Simulation summary

Compound, Symmetry, System, measured, Theory, Remark, Result
K₂Cd₃Te₄, No. 164, -, K2Cd3Te4 (phase not stated): band gap = 2.26 eV, G0W0 with spin-orbit coupling, -, calculated band gap 2.10 eV
ZrGe₇O₁₆(001), No. 5, -, -, r²SCAN, -, surface energy 1.78 J/m²
LaAg₂VO₅, No. 140, -, -, GGA-PBEsol, -, formation energy -1.85 eV per atom
SbO₂F(100), No. 15, alternative slab cut, -, r²SCAN, may be polar, surface energy 1.25 J/m²
CaCoSi₂(010), No. 63, "alternative termination, non-spin-polarized", -, r²SCAN, -, surface energy 1.24 J/m²
MnV₂O₃, No. 12, element: V, -, r2SCAN+U+V (U and V by linear response), -, largest moment of an atom by r2SCAN+U+V 4.25 μB
Ni₄Pt₅(113̄), No. 12, -, -, r²SCAN, -, surface energy 1.70 J/m²
CaCuAu, No. 62, -, -, r²SCAN, -, formation energy -0.52 eV per atom
Rh₃Te₈, No. 148, -, -, r2SCAN+rVV10, -, volume 24.5 Å³ per atom
SrPbIn2Ge8N14, P3, -, -, r²SCAN, -, electronic permittivity by r2SCAN 6.02
CsCl-type iron monosilicide(110), -, slab: large, -, RPBE, -, adsorption energy of COOH by RPBE -0.48 eV; adsorption energy of HCOO by RPBE -1.01 eV; adsorption energy of COOH less that of HCOO by RPBE 0.53 eV
Tl₃AsS₃, No. 160, -, "density = 7.1 g/cm³ (ellisite, synthetic)", r2SCAN+rVV10, -, density 7.04 g/cm³; energy above competing phases -26 meV/atom; cohesive energy 3.16 eV/atom
GeSi₁₁As, No. 8, spin polarisation off, -, HSE, -, formation energy 0.01 eV per atom
SrMgBe₄As₄, No. 164, -, -, r²SCAN, -, bulk modulus 76 GPa
W5Re2O22, C2, -, -, r2SCAN+U+rVV10, -, density 6.78 g/cm³
AgInSi₂O₆, No. 15, -, -, HSE, -, calculated band gap 3.74 eV